First-principles data

When CuTeSeCl in P21/c, monoclinic (at a temperature of 300 K) is calculated with r2SCAN+rVV10, the median phonon group velocity (heat-carrying modes, κ_max direction) is 1.4 km s⁻¹ and the median phonon lifetime (heat-carrying modes, κ_max direction) is 17 ps. We ran r2SCAN+rVV10 on CuGeO3 (copper metagermanate) in C2/m, monoclinic (at a temperature of 300 K) and found that its cubic-to-harmonic force ratio in percent at classical thermal displacements is 17, its four-phonon scattering as a percentage of all scattering of heat-carrying phonons is 6 and its percent of lattice heat conduction due to interband phonon tunneling is 2. We ran HSE06 + SOC on Ga2MgTe4 in I-4, tetragonal and found that its intrinsic charge-carrier density (n_i, 900 K) is 5.7e+14 per cm³. When HgAg2GeSe2S2 in C2, monoclinic is calculated with r2SCAN+rVV10 and r2SCAN (remark: signs depend on the cell's orientation), the d14 is 12.4 pC/N, the d16 is -11.5 pC/N, the d21 is -2.5 pC/N, the d22 is 4.6 pC/N, the d23 is 4.2 pC/N and the d25 is 29.7 pC/N. We ran DFT-r2SCAN on CaBiSbO6 in P-31c (at 300 K) and found that its κ_ph is 7.3 W m⁻¹ K⁻¹, its κ_L (isotopically pure) is 7.4 W m⁻¹ K⁻¹, its lattice thermal conductivity κ_L for 100 nm grains is 4.6 W m⁻¹ K⁻¹, its lattice heat diffusivity is 3.2 mm²/s, its volumetric specific heat at constant volume is 2.26 MJ/(m³ K) and its heat-capacity-weighted anharmonic phonon linewidth as a percentage of frequency is 1.2. When n-type carriers in Ta2MgS4 in Imm2, orthorhombic is calculated with HSE06 + SOC, the max. power factor/τ (Seebeck magnitude ≥ 100 μV/K, T = 300 K) is 16 ×10¹⁰ W/(m K² s). We ran DFT-r2SCAN on La4N2S3 in Pnnm (at 600 K) and found that its 50% thermal conductivity accumulation frequency is 51 1/cm and its 90% thermal conductivity accumulation frequency is 171 1/cm. When C7H4N3OTl in P-1 is calculated with r2SCAN + SOC (remark: The holes are so heavy that they may hop rather than move in bands, which the calculation assumes), the Seebeck coefficient α (undoped, direction of maximum σ, T = 900 K) is -250 μV/K, the Seebeck coefficient α without doping (second most conductive axis, T = 900 K) is -944 μV/K and the S (undoped, third-best conducting axis, 900 K) is -699 μV/K. We ran r2SCAN+rVV10 on In4Ba5Te4S7 in Imm2, orthorhombic (at a temperature of 600 K) and found that its median v_g (heat carriers, lowest-κ direction) is 1.3 km s⁻¹ and its median lifetime of heat-carrying phonons along the direction of lowest thermal conductivity is 8.6 ps. When GaKP4O12 in C2/m, monoclinic is calculated with DFT-r2SCAN, the frequency of the strongest IR mode is 966 1/cm, the highest infrared intensity among the vibrational modes is 2401 km/mol, the total integrated IR intensity is 12380 km/mol and the highest LO frequency of the IR-active modes is 1333 1/cm. We ran r2SCAN+rVV10 and r2SCAN on CdAlSbSe in R3m and found that its maximum e_33 over all directions is 0.25 C/m², its piezoelectric coefficient d_33 maximized over crystal orientation is 2.5 pC/N, its largest shear piezoelectric modulus d is 2.4 pC/N, its magnitude of d_h is 2.4 pC/N, its maximum longitudinal piezoelectric voltage coefficient is 25.1 mV m/N and its maximum thickness-mode electromechanical coupling coefficient k_t² is 0.6 %. When MnSrAsF in P4/nmm, tetragonal (at a temperature of 600 K) is calculated with DFT-r2SCAN, the phonon thermal conductivity along the a axis is 3.8 W m⁻¹ K⁻¹, the LTC along the b-axis is 3.8 W m⁻¹ K⁻¹ and the κ_lat (c axis) is 2.1 W m⁻¹ K⁻¹.